First-principles data

* VWO5 (Pmn21): HSE03 highest spin magnetic moment among all atomic sites 0.678 μ_B
* K$_2$TlCrF$_6$ (Fm$\bar{3}$m): DFT-PBE highest spin magnetic moment among all atomic sites 2.817 μ_B